{"formula": "VNbCN", "sg": "R3m", "xc": "AM05", "electronic DOS in a window of about ±0.4 eV centered on the Fermi energy [states/eV per atom]": 0.461}
{"formula": "GeSi5N8", "sg": "I-4", "case": "O_i^0, relative to the pure elements, supercell of 28 atoms", "xc": "LDA", "remark": "doubtful: it includes the strain energy of another functional's geometry", "defect formation enthalpy ΔHf [eV]": 0.79}